Simulation summary

crystal, space group, system, functional, remark, formation energy from the elements [eV/atom]
LiCuHPS4, "P1, #1", -, PBEsol, -, -0.5
Cs4TlCl5, I4, -, LDA, doubtful: it includes the strain energy of another functional's geometry, -1.9
In3GaPSb3, Cm, -, PBEsol, -, -0.1
Nb3Se2, I4/mmm, "sheet, 1 layer", LDA, -, -0.6
MoCu, "P4/mmm, #123", -, LDA, -, 0.2
Co2Pt3Ni4, "C2/m, #12", -, r2SCAN, -, -0.1
ordered W0.5Mo0.5S0.5Se1.5, "P2/m, #10", "two-dimensional (2D) nanosheet, 1 layer", MACE-MPA-0+D3(BJ) (machine-learned potential), -, -0.6
Ti2V4Co5Ir, "Imm2, #44", -, PET-OMat-S (machine-learned potential), -, -0.2